germanium(IV) sulfide (GeS2) (P4_2/nmc, no. 137), point defect C_{S}, 1 out of 16 | SCAN+rVV10 | substitution energy: 4.6 eV
TaWS3Se (Cm, no. 8), 2D form, 2-layer-thick film | HSEsol | calculated band gap: 0.0 eV
MgSn3O4, sheet | HSEsol (remark: doubtful) | electron affinity: 2.2 eV
ScW (P4/nmm), (101) surface, 11.8 Å film | DFT-PBEsol | density of states within about 0.2 eV of the Fermi level: 1.220 states/eV per atom
Hf2Zr2TaS10 (P-3m1, no. 164), neutral point defect V_{S} (site 1 of 5), 45-atom simulation cell | r²SCAN+D3(BJ) | density of states within about 0.4 eV of the Fermi level: 0.324 states/eV per atom
YScAgIn (F-43m, no. 216), neutral point defect Y_{In}, 32-site supercell, all Δμ = 0 relative to the elemental phases | DFT-HSE06 (remark: doubtful: it includes the strain energy of another functional's geometry) | defect formation energy: 3.3 eV
Mg3Zn3Se4Te2 (P3m1, no. 156), point defect Bi_{Te} (site 1 of 2), 1 out of 6 | DFT-HSE06 | calculated gap between filled and empty levels: 0.000 eV
cadmium indate (CdIn2O4) (I4_1/amd, no. 141), point defect Pt_{Cd}, 1 out of 4 | r²SCAN+rVV10 (remark: doubtful: the run may have ended in a false, metastable or unconverged electronic or spin state) | substitution energy: 4.9 eV